Computed values

Within transition-state theory on r2SCAN+rVV10, the reaction MoCl5 → MoCl4* + Cl* at a full inhibitor layer of trimethoxy(phenyl)silane (bound by SiPh(OMe)3 → SiC9H13O3* + ½ H2; 1.3 per nm²), less one molecule per cell, on bare tungsten(110) (supercell area 1.48 nm², p_gas = 10 Pa) (remark: not checked against measurements; an unconfirmed saddle; other bonds change too; with estimated vibrations) is found to have a lg(k_rev/s⁻¹), T = 400 °C of 11.4.